{"compound": "the first transition state in the aqueous cleavage of the Ti-O bond of Ti(OH)3-OTi(OH)3 (a cluster model of TiO2) by HF2⁻", "system": "4 further explicit waters, etchant at 1 mol/L, a path on which the metal first binds the new group; at this point: Ti-F forms", "method": "B3LYP-D4/C-PCM", "Ti–O_LG distance (LG: leaving group) [Å]": 1.809, "imag. freq. (abs. value) [cm⁻¹]": 123, "interatomic distance r(Ti-F) for the developing bond [Å]": 2.729, "angle of the bond being formed to the leaving-group bond [deg]": 81}
{"compound": "fourth transition state in the aqueous cleavage of the Ti-O bond of Ti(OH)3-OTi(OH)3 (a cluster model of TiO2) by H2O2 (keeping its O-O bond)", "system": "3 further explicit waters, etchant at 1 mol/L, a path on which the metal first binds the new group; at this point: Ti-O breaks", "method": "B3LYP-D4/C-PCM", "Ti–O_LG distance (LG: leaving group) [Å]": 2.832, "imag. freq. (abs. value) [cm⁻¹]": 79}
{"compound": "homogeneous gas-phase protolytic reaction between Ti(CH3)Cl3 and HCOOH producing Ti(HCOO)Cl3 and CH4", "method": "ωB97X-D3(BJ)", "newly formed Ti–O bond distance in product 1 [Å]": 2.00, "Mayer bond order of the new Ti-O bond in the first product": 1.17, "Hirshfeld atomic charge of titanium in product 1 [e]": 0.47, "distance between the newly bonded H and C atoms in the second product [Å]": 1.10, "Mayer bond order of the new H-C bond in the second product": 1.00}